Crystal & Symmetry & System & Functional & Remark & Result \\
\hline
Hf$_{2}$V$_{2}$SiGe & I4mm & - & GGA-PBEsol & - & density of electronic states g(E) within roughly 0.2 eV on either side of the Fermi level 0.509 states/eV per atom \\
Pd$_{7}$PbSb$_{2}$ & Fmmm & - & r2SCAN-L & - & cell volume per atom 18.7 Å³/atom \\
AgCu$_{2}$I$_{4}$ & P$\bar{4}$2m & +1% biaxial strain in the (110) plane & r2SCAN meta-GGA & - & calculated bandgap energy 0.00 eV \\
GeTiO$_{3}$ & P4mm & at 4 GPa & OFR2 & - & reciprocal of the direction-averaged inverse hole effective mass 0.568 m0 \\
InAlO$_{3}$ & R3c & -1.5% biaxial strain in the (0001) plane & r2SCAN meta-GGA & - & a 5.064 Å; lattice constant c 13.48 Å; crystallographic density D$_{x}$ 6.318 g/cm3; mean NN distance 1.914 Å; minimum first-shell coordination distance d$_{min}$ of In 2.086 Å; first-shell In bond distance (max.) 2.262 Å \\
TaCo$_{2}$Ga & P4/mmm & - & SCAN & - & net magnetic moment μ 0.51 Bohr magnetons per atom \\
barium hexafluorosilicate & R$\bar{3}$ & on the lattice of SrSiF6 & GGA-PBEsol & - & calculated bandgap energy 7.39 eV \\
Fe$_{3}$PdNi$_{12}$ & P4/mmm & - & HSE06 hybrid DFT & - & ΔH$_{f}$ -0.20 eV per atom \\
CH$_{6}$BF$_{4}$N$_{3}$ & R3m & at 3 GPa & mTASK & - & electron effective mass 2.83 m0 \\
In$_{3}$Al$_{2}$N$_{2}$P$_{3}$ & R3m & -2% biaxial strain in the (0001) plane & GAM & - & energy difference ΔE with respect to the unstrained lattice 9.407 meV atom⁻¹; average in-plane normal stress (+ tensile, − compressive) -3.841 GPa \\
K$_{2}$NaLiPbO$_{4}$ & Cm & - & r2SCAN meta-GGA & doubtful & reciprocal of the direction-averaged inverse hole effective mass 3.852 m0 \\
Ta2W3Mo2 & R-3m & -2% biaxial strain in the (0001) plane & r2SCAN+SOC & - & density of electronic states g(E) within roughly 0.2 eV on either side of the Fermi level 0.332 states/eV per atom \\
Y$_{3}$Sc$_{2}$SiTe$_{5}$ & C2/m & +1.6% biaxial strain in the (010) plane, other dimensions held & r2SCAN meta-GGA & - & calculated bandgap energy 0.00 eV \\
Mn$_{2}$InN & P6$_{3}$/mmc & - & SevenNet-0 (machine-learned potential) & not the ground state & elastic modulus C$_{44}$ 14.03 GPa; VRH Poisson's ratio 0.358; longitudinal wave speed c$_{L}$ in a polycrystal 3.796 km s⁻¹; v$_{t}$ (polycrystal) 1.784 km s⁻¹; Debye temperature from elastic constants 257.8 K \\
neon & Im$\bar{3}$m & at 1.5 GPa & HSE06+D3 & doubtful: two programs disagree under rVV10 & a 3.156 Å; mean NN distance 2.733 Å; average of the 8 shortest interatomic distances from the Ne site 2.733 Å \\
PdPt$_{5}$ & C2/m & -2.25% uniaxial strain along [010], other dimensions held & r2SCAN meta-GGA & - & calculated bandgap energy 0.00 eV \\